DFT results

- ε-Bi2O3: HSE12 computed electronic band gap 3.59 eV; vs expt.: Bi2O3 (P21/c): band gap 2.8 eV (approximate)
- MoReTe4 (P-6m2): LDA net magnetization 0.00 μB/atom
- TaV3O8 (R-3): PBEsol net magnetization 0.33 μB/atom
- VCoGe2 (P4/nmm), +0.5% isotropic strain within the (001) plane: r²SCAN strain perpendicular to the (001) plane -0.385 %
- Ag4AlSnSb2 (P-4m2): PET-MAD-S 1.6 (machine-learned potential) volume per atom 21.4 Å³ per atom
- Li2SnGeS4 (Cm): HSE06 computed minimum direct band gap 2.865 eV
- NbCr3CN3 (P3m1): r²SCAN volumetric mass density 7.053 g cm⁻³, avg. NN distance rNN 2.051 angstrom, unit cell dimension a 2.788 angstrom, c-axis length 10.60 angstrom, ⟨d⟩ from the Cr site to its 6 NNs 2.041 angstrom
- LiCdInTe2Se (P1), P1 chemical order, 56% hetero-pairs: r²SCAN E_form -0.78 eV/atom
- Ti6CoPd (I4/mmm): EAM (force field) lowest ω_opt(Γ) (< 0 if imaginary) 91.21 cm^-1
- SrOsF6 (R-3m), cell parameters taken from BaOsF6: SCAN+rVV10 (remark: doubtful: the run may have ended in a false, metastable or unconverged electronic or spin state) largest atomic spin magnetic moment 1.582 μB
- CoCu (P-3m1): PET-OMat-S (machine-learned potential) volume per atom 11.3 Å³ per atom
- VTa2TiN4 (P3m1): r²SCAN mean density of states in a window of roughly ±0.2 eV centred on EF 0.397 states/eV per atom